Simulation summary

DFT-PBEsol gives Ti3MoSi2C6 in C2 (+2% biaxial strain in the (001) plane, other dimensions held) a near-Fermi-level density of states (DOS, window half-width ≈ 0.4 eV) of 0.471 states/eV per atom, a total energy per atom referenced to zero strain of 11.89 meV per atom and an average in-plane normal stress (+ tensile, − compressive) of 7.582 GPa. PW91 gives Co6NbGe3Si3 in P6mm a near-Fermi-level density of states (DOS, window half-width ≈ 0.4 eV) of 0.654 states/eV per atom. DFT-PBE gives Ni6ScAsP3 in P-6m2 (uniaxially strained by -2.4% along [0001]) a near-Fermi-level density of states (DOS, window half-width ≈ 0.4 eV) of 0.565 states/eV per atom, a total energy per atom referenced to zero strain of 4.045 meV per atom and a σ (uniaxial, tension positive) of -3.787 GPa. rSCAN gives TaHfVC3 in P-3m1 a near-Fermi-level density of states (DOS, window half-width ≈ 0.4 eV) of 0.324 states/eV per atom. DFT (LDA) gives SbBN2 in Cm (in the unit cell of AlBN2) (remark: doubtful) a near-Fermi-level density of states (DOS, window half-width ≈ 0.4 eV) of 0.115 states/eV per atom. DFT-PBEsol predicts that Al4In2NSb5 in P3m1 (under 4.5 GPa pressure) has a near-Fermi-level density of states (DOS, window half-width ≈ 0.4 eV) of 0.165 states/eV per atom. DFT-PBE predicts that Ge3As4 in P6_3 has a near-Fermi-level density of states (DOS, window half-width ≈ 0.4 eV) of 0.146 states/eV per atom. DFT-PBE gives zirconium diarsenide in Pnma (biaxial ε_∥ = +3%, (100) plane) a near-Fermi-level density of states (DOS, window half-width ≈ 0.4 eV) of 0.224 states/eV per atom, a total energy per atom referenced to zero strain of 21.56 meV per atom and an average in-plane normal stress (+ tensile, − compressive) of 5.519 GPa.